Simulation summary

Within r²SCAN+rVV10, Ba2Sb (I4/mmm) is found to have a magnetic moment of 0.0 μB per atom.
Within r²SCAN, rhombohedral magnesium tetrafluoroborate (Mg(BF4)2) (R-3, #148) is found to have a magnetic moment of 0.0 μB per atom.